Ti5GeSb2 (space group I4/mcm, tetragonal)
functional: PET-OMat-S (machine-learned potential)
remark: without LO-TO splitting
top optical phonon: 316 cm⁻¹

In10Sn4Bi (space group I4/m)
functional: DFT (PBEsol)
remark: without LO-TO splitting
top optical phonon: 129 cm⁻¹

Ca4PdAg (space group P4/mcc, tetragonal)
functional: SevenNet-0 (machine-learned potential)
remark: without LO-TO splitting
top optical phonon: 174 cm⁻¹

Co3CuAl2 (space group P3m1, trigonal)
functional: DFT (PBEsol)
remark: without LO-TO splitting
top optical phonon: 340 cm⁻¹

Ta4MoCr (space group P4/mmm, tetragonal)
functional: PET-OMat-S (machine-learned potential)
remark: without LO-TO splitting
top optical phonon: 243 cm⁻¹

ordered AlAs0.6Sb0.4 (space group Cm, monoclinic)
functional: DFT (PBEsol)
remark: without LO-TO splitting
top optical phonon: 352 cm⁻¹

Ta2Co3Cu3 (space group Cm, monoclinic)
functional: DFT (PBEsol)
remark: without LO-TO splitting
top optical phonon: 258 cm⁻¹

Ru2ZnAl3 (space group P4/mmm, tetragonal)
functional: PET-MAD-S 1.6 (machine-learned potential)
remark: without LO-TO splitting
top optical phonon: 419 cm⁻¹

Zr4CSb2As (space group P-3m1, trigonal)
functional: PET-OMAD-S (machine-learned potential)
remark: without LO-TO splitting
top optical phonon: 470 cm⁻¹

Ba2HgO2Br2 (space group C2/m, monoclinic)
functional: MACE-MPA-0+D3(BJ) (machine-learned potential)
remark: without LO-TO splitting
top optical phonon: 539 cm⁻¹

RbNa4I5 (space group C2/m)
functional: PET-OMAD-S (machine-learned potential)
remark: without LO-TO splitting
top optical phonon: 148 cm⁻¹

CsHg2GaSe4 (space group I222, orthorhombic)
functional: SevenNet-0 (machine-learned potential)
remark: without LO-TO splitting
top optical phonon: 229 cm⁻¹

Pt8Al (space group I4/mmm)
functional: MEAM (force field)
remark: without LO-TO splitting
top optical phonon: 310 cm⁻¹

ordered MoSe1.5Te0.5 (space group Pm, monoclinic)
functional: rVV10
remark: without LO-TO splitting
top optical phonon: 314 cm⁻¹

Ba2InO4 (space group I4/mmm)
functional: DFT (PBEsol)
remark: without LO-TO splitting
top optical phonon: 611 cm⁻¹

KSrSb (space group P63/mmc, hexagonal)
functional: MACE-MPA-0 (machine-learned potential)
remark: without LO-TO splitting
top optical phonon: 145 cm⁻¹